Calculated properties

Task: estimate the r2SCAN+D3(BJ)-ATM result for Sc6CuAuIn4 intermetallic in I4/mmm, No. 139.
Answer: theoretical band gap 0.00 eV